Computed values

At the r²SCAN level, Pd2Rh3Mo3 [Immm, #71] shows a molybdenum 4d density of states at the Fermi energy per eV per molybdenum atom of 1.04, a rhodium 4d density of states at the Fermi energy per eV per rhodium atom of 0.67 and a palladium 4d density of states at the Fermi energy per eV per palladium atom of 0.44.